triclinic Li2Y14IrO14I7Br12 in P-1, #2, Ca at the Y position (Ca_Y)
functional: r2SCAN, against HSE06's band edges
acceptor ionisation energy (EA − EV): 0.50 eV
depth of the deepest CTL from the closest band edge: 0.50 eV
acceptor-related emission peak energy: 1.19 eV
classical capture barrier: 0.70 eV

orthorhombic NaAlHfO4 in Pnma, #62, Na monovacancy (V_Na)
functional: r2SCAN, against HSE06's band edges
acceptor ionisation energy (EA − EV): 1.45 eV
depth of the deepest CTL from the closest band edge: 1.45 eV

schafarzikite-type MgSb2O4, Sn at the Sb position (Sn_Sb)
functional: r2SCAN, against HSE06's band edges
acceptor ionisation energy (EA − EV): 1.58 eV
depth of the deepest CTL from the closest band edge: 1.58 eV
classical capture barrier: 0.48 eV

tetragonal AgInSiS4 in I-4, #82, Al at the Si position (Al_Si)
functional: r2SCAN, against HSE06's band edges
acceptor ionisation energy (EA − EV): 0.66 eV
depth of the deepest CTL from the closest band edge: 0.66 eV
defect emission peak energy: 2.11 eV
classical capture barrier: 7.98 eV

trigonal LuBiAsCl3 in P-3, #147, H interstitial (H_i)
functional: a hydrogen-like model (on r2SCAN+rVV10's band mass)
remark: a hydrogen-like estimate
acceptor ionisation energy (EA − EV): 0.13 eV
depth of the deepest CTL from the closest band edge: 0.13 eV

monoclinic KNaCuNbOTe3 in P21/c, #14, Sb at the Te position (Sb_Te)
functional: r2SCAN, against HSE06's band edges
acceptor ionisation energy (EA − EV): 1.24 eV
depth of the deepest CTL from the closest band edge: 0.74 eV

Rb8Zn11GeS16 in C2, Li on Zn's site
functional: r2SCAN, against HSE06's band edges
acceptor ionisation energy (EA − EV): 1.26 eV
depth of the deepest CTL from the closest band edge: 1.26 eV

rhombohedral ScIrO3 in R-3, #148, Mg at the Sc position (Mg_Sc)
functional: r2SCAN, against HSE06's band edges
acceptor ionisation energy (EA − EV): 0.65 eV
depth of the deepest CTL from the closest band edge: 0.65 eV

LiGaSi2N4 in I-4, B on Si's site
functional: r2SCAN, against HSE06's band edges
acceptor ionisation energy (EA − EV): 1.70 eV
depth of the deepest CTL from the closest band edge: 1.70 eV

NiB32As32 in P-43m, Be on B's site
functional: r2SCAN, against HSE06's band edges
acceptor ionisation energy (EA − EV): 0.30 eV
depth of the deepest CTL from the closest band edge: 0.30 eV

tetragonal Rb2Cu2HfSe4 in P42/mcm, #132, H interstitial (H_i)
functional: r2SCAN, against HSE06's band edges
acceptor ionisation energy (EA − EV): 1.41 eV
depth of the deepest CTL from the closest band edge: 1.40 eV

monoclinic Cu2ThTi2O7 in C2/m, #12, Cu monovacancy (V_Cu)
functional: r2SCAN, against HSE06's band edges
acceptor ionisation energy (EA − EV): 0.27 eV
depth of the deepest CTL from the closest band edge: 0.27 eV

TmCuO2 in P63/mmc, Ca on Tm's site
functional: r2SCAN, against HSE06's band edges
remark: 4f levels left out
acceptor ionisation energy (EA − EV): 0.56 eV
depth of the deepest CTL from the closest band edge: 0.56 eV

magnesite (MgCO3) in R-3c, #167, Cl interstitial (Cl_i)
functional: r2SCAN, against HSE06's band edges
acceptor ionisation energy (EA − EV): 2.83 eV
depth of the deepest CTL from the closest band edge: 2.83 eV

monoclinic WAs2S2 in Pc, #7, Ge at the As position (Ge_As)
functional: r2SCAN+rVV10, against HSE06's band edges
acceptor ionisation energy (EA − EV): 0.37 eV
depth of the deepest CTL from the closest band edge: 0.37 eV

monoclinic MgAl2SnN4 in Pc, #7, Li at the Mg position (Li_Mg)
functional: r2SCAN+rVV10, against HSE06's band edges
acceptor ionisation energy (EA − EV): 1.08 eV
depth of the deepest CTL from the closest band edge: 1.08 eV

rhombohedral MgAl2TeSeS2 in R3m, #160, Mg-on-Al antisite defect (Mg_Al)
functional: r2SCAN+rVV10, against HSE06's band edges
acceptor ionisation energy (EA − EV): 0.34 eV
depth of the deepest CTL from the closest band edge: 0.34 eV
defect emission peak energy: 1.40 eV
classical capture barrier: 0.64 eV